Crystal, Space group, Theory, Remark, ΔHf [eV/atom]
AlAu2Cu9, P-3m1, BLYP, -, -0.1
PtTa2S3Se3, "P3m1, trigonal", SCAN+rVV10, -, -0.8
PbSiGe2, "C2/m, monoclinic", LDA, doubtful: it includes the strain energy of another functional's geometry, 0.2
Cs6OTe2, "Fm-3m, cubic", LDA, -, -1.2
In2BBi3, "Cm, monoclinic", PET-OMAD-S (machine-learned potential), -, 0.4
NbCu2, "I4/mmm, tetragonal", RPA@r2SCAN, -, 0.1
KRb3Sr4Bi4, "I4mm, tetragonal", r²SCAN, -, -0.9
PdAl2, "Fm-3m, cubic", GGA-PBEsol, -, -0.6